Computed values

formula	system	functional	remark	result
AlCl2I adsorbed on Al/Ni-terminated NiAl(110)	-	RPBE//rev-vdW-DF2	the same calculation in rev-vdW-DF2 missed its lab check on binding energies; a pose with a barely broken bond is lower; some starts fell apart, so it may be short-lived	harmonic free energy of adsorption at 10 Pa and 200 °C 0.52 eV; harmonic free energy of adsorption at 10 Pa and 300 °C 0.78 eV; harmonic free energy of adsorption at 10 Pa and 400 °C 1.03 eV
bare Cu(111)	C atom (in C2H5S; bonded to 2 H, C and S) of the adsorbed product of the step EtSH → SEt* + H* (EtSH dissociates at a bond to H), coverage 1.14 per nm²	r²SCAN on r²SCAN+rVV10 geometries	the product may have lower forms	initial-state Bader charge of C (no core hole) -0.05 e; Bader atomic charge q(C) in the core-hole final state, hole charge counted -1.04 e; adsorbate's uptake of Bader electrons in response to core ionisation (overstates the charge transfer) 0.59